Computed values

* V_O plus 2 N replacing 2 neighboring O, near the a-HfO2/a-In3GaZn2O8 heterointerface, 0.5 Å into the amorphous In3GaZn2O8 from interface 1: HISS (remark: one site in one model; a metastable level in HSE06; the same calculation in HSE06 missed its lab check) ε(+1/0) − E_VBM, a-In3GaZn2O8 2.10 eV
* W on In's site with added H near the interface of amorphous Al2O3 on amorphous In3GaZn2O8, 2.5 Å into the amorphous In3GaZn2O8 from interface 1: HISS (remark: one site in one model; one charge is only metastable; the glass itself may hold the carrier; includes a wider rearrangement of the stack; the same calculation in HSE06 missed its lab check) ε(+2/+1) − E_VBM, a-In3GaZn2O8 3.38 eV